[transition-state theory on optB88-vdW//r2SCAN+rVV10] amorphous SiO2 with 4.1 OH/nm², RuO4 adsorbed on a full inhibitor layer of trimethoxy(propyl)silane (bound by Si(nPr)(OMe)3 + H* → SiC5H13O2* + CH4O; 2.8 per nm²), surface cell area 1.45 nm², p = 10 Pa (remark: not checked against measurements; one patch of a glass that a learned potential made; the slab has a lower form; with estimated vibrations): lg θ_eq for molecular adsorption at 250 °C, with no reactions considered = -8.0